ferroelectric Pca2_1 ZrO2(001) film sandwiched between Ti-terminated TiN(111) electrodes under short-circuit conditions, single-domain slab with 8 cation planes, rock-salt-structured TiN strained to match it, abrupt contacts, P = 0 for cubic fluorite by PBEsol with a finer k-mesh on r2SCAN+rVV10 geometries (remark: the same calculation in HSE06 missed its lab check; a band edge is near the Fermi level in r2SCAN+rVV10, so carriers may spill into the film) => electron barrier height for polarization directed away from the interface 0.72 eV, electron injection barrier at the electrode to which the polarization points 0.23 eV, p-type SBH (polarization away from the interface) 3.15 eV, EF − EV at the interface that the polarisation points towards 3.64 eV
short-circuited Pt/PbTiO3/Pt heterostructure (tetragonal P4mm film, all layers (001)-oriented), 13 cation planes thick, ending in PbO, fcc Pt strained to fit the film, abrupt single-domain model by RPBE on r2SCAN+rVV10 geometries (remark: the same calculation in HSE06 missed its lab check) => electron barrier height for polarization directed away from the interface 1.10 eV, electron injection barrier at the electrode to which the polarization points 0.75 eV, p-type SBH (polarization away from the interface) 0.68 eV, EF − EV at the interface that the polarisation points towards 1.02 eV
short-circuited Ti(0001)/Pca2_1-Hf0.5Zr0.5O2(111)/Ti(0001) heterostructure, hcp titanium strained onto a cation-ordered film of 6 cation planes, sharp-interface monodomain model, polarization relative to the cubic CaF₂-type structure by r2SCAN+rVV10 (remark: the same calculation in HSE06 missed its lab check; the electrode is strained by up to 7.9%; an electrode reconstructed) => electron barrier height for polarization directed away from the interface 1.00 eV, electron injection barrier at the electrode to which the polarization points 1.14 eV, p-type SBH (polarization away from the interface) 3.56 eV, EF − EV at the interface that the polarisation points towards 3.43 eV
a shorted capacitor of tetragonal (P4mm) KNbO3 (001) between Rh-ended RhAl(001) electrodes, 17 cation planes thick, ending in KO, CsCl-type RhAl strained to fit the film, abrupt single-domain model by RPBE on r2SCAN+rVV10 geometries (remark: the same calculation in HSE06 missed its lab check; the electrode is strained by up to 5.6%; carriers spilled into the film in r2SCAN+rVV10, so barriers and fields reflect a pinned band edge, not the interface) => electron barrier height for polarization directed away from the interface 0.74 eV, electron injection barrier at the electrode to which the polarization points -0.07 eV, p-type SBH (polarization away from the interface) 0.89 eV, EF − EV at the interface that the polarisation points towards 1.71 eV
wurtzite-type Al0.75Sc0.25N(0001) capacitor with Si-terminated CoSi2(111) electrodes at zero bias, 8 cation planes thick, ordered alloy with zigzag chains of the rarer cation, fluorite-type CoSi2 strained to fit the film, abrupt single-domain model by HSE06 band edges on the r2SCAN+rVV10 line-up (remark: this method missed its lab check; an electrode reconstructed) => electron barrier height for polarization directed away from the interface 1.77 eV, electron injection barrier at the electrode to which the polarization points 2.25 eV, p-type SBH (polarization away from the interface) 3.29 eV, EF − EV at the interface that the polarisation points towards 2.81 eV
short-circuited Al(111)/wurtzite Al0.67Sc0.33N(0001)/Al(111) capacitor, 8 cation planes thick, ordered alloy with zigzag chains of the rarer cation, fcc Al strained to fit the film, abrupt single-domain model, with 1/3 O added for each outermost cation at its top interface, polarized away from the top interface by HSE06 band edges on the r2SCAN+rVV10 line-up (remark: this method missed its lab check; an electrode reconstructed) => electron barrier height for polarization directed away from the interface 2.25 eV, electron injection barrier at the electrode to which the polarization points 1.36 eV, p-type SBH (polarization away from the interface) 1.72 eV, EF − EV at the interface that the polarisation points towards 2.62 eV
a shorted capacitor of polar (Pca21) ZrO2 (111) between V-ended VN(111) electrodes, 6 cation planes thick, rock-salt VN strained to fit the film, abrupt single-domain model, polarization counted from cubic fluorite by LDA on r2SCAN+rVV10 geometries (remark: the same calculation in HSE06 missed its lab check; the electrode is strained by up to 6.5%; an electrode reconstructed; the film became distorted at an interface) => electron barrier height for polarization directed away from the interface 0.56 eV, electron injection barrier at the electrode to which the polarization points 0.82 eV, p-type SBH (polarization away from the interface) 3.20 eV, EF − EV at the interface that the polarisation points towards 2.95 eV
short-circuited Ru(0001)/Pca2_1-HfO2(111)/Ru(0001) heterostructure, thickness 6 cation layers, hcp-Ru strained to the film's in-plane lattice, single domain, abrupt interfaces, cubic fluorite as the polarization reference by PBEsol on r2SCAN+rVV10 geometries (remark: the same calculation in HSE06 missed its lab check) => electron barrier height for polarization directed away from the interface 1.82 eV, electron injection barrier at the electrode to which the polarization points 2.00 eV, p-type SBH (polarization away from the interface) 2.54 eV, EF − EV at the interface that the polarisation points towards 2.36 eV
short-circuited Pt(111)/wurtzite AlN(0001)/Pt(111) capacitor, tFE = 12 cation layers, Pt (FCC) strained to match the FE, single domain, abrupt metal/FE interfaces by PBEsol on r2SCAN+rVV10 geometries (remark: the same calculation in HSE06 missed its lab check; an electrode reconstructed) => electron barrier height for polarization directed away from the interface 2.97 eV, electron injection barrier at the electrode to which the polarization points 2.91 eV, p-type SBH (polarization away from the interface) 1.25 eV, EF − EV at the interface that the polarisation points towards 1.31 eV
short-circuited Pt/BaTiO3/Pt heterostructure (tetragonal P4mm film, all layers (001)-oriented), 21 cation planes thick, ending in TiO2, fcc Pt strained to fit the film, abrupt single-domain model by spin-polarized r2SCAN+rVV10 on geometries relaxed without spin (remark: the same calculation in HSE06 missed its lab check; carriers spilled into the film in r2SCAN+rVV10, so barriers and fields reflect a pinned band edge, not the interface) => electron barrier height for polarization directed away from the interface 0.34 eV, electron injection barrier at the electrode to which the polarization points -0.25 eV, p-type SBH (polarization away from the interface) 1.87 eV, EF − EV at the interface that the polarisation points towards 2.47 eV
a shorted capacitor of tetragonal (P4mm) KNbO3 (001) between Ir(001) electrodes, 17 cation planes thick, ending in KO, fcc Ir strained to fit the film, abrupt single-domain model by LDA on r2SCAN+rVV10 geometries (remark: the same calculation in HSE06 missed its lab check; carriers spilled into the film in r2SCAN+rVV10, so barriers and fields reflect a pinned band edge, not the interface) => electron barrier height for polarization directed away from the interface 0.33 eV, electron injection barrier at the electrode to which the polarization points -0.14 eV, p-type SBH (polarization away from the interface) 1.20 eV, EF − EV at the interface that the polarisation points towards 1.66 eV
ferroelectric Pca2_1 Hf0.5Zr0.5O2(001) film sandwiched between O-terminated IrO2(100) electrodes under short-circuit conditions, 8 cation planes thick, ordered alloy, rutile IrO2 strained to fit the film, abrupt single-domain model, polarization counted from cubic fluorite by LDA on r2SCAN+rVV10 geometries (remark: the same calculation in HSE06 missed its lab check; the film became distorted at an interface) => electron barrier height for polarization directed away from the interface 3.01 eV, electron injection barrier at the electrode to which the polarization points 1.39 eV, p-type SBH (polarization away from the interface) 0.96 eV, EF − EV at the interface that the polarisation points towards 2.58 eV